crystal	system	method	remark	ΔE_seg for the lowest-energy segregation site, bulk CoSi substitutional reference (negative = attractive) [eV]
Si substituting for Co at the coincidence interface of B20 CoSi(001) with N-terminated TiN(111)	one antisite atom per 1.15 nm², matched at 6:15 surface cells, rotated by 0°, TiN strained by 1.5% and -2.4%	RPBE	not checked against measurements; an idealized interface, with no sites tried inside the TiN; the host has moments that may be an artifact; the interface was relaxed in a higher electronic state	-2.92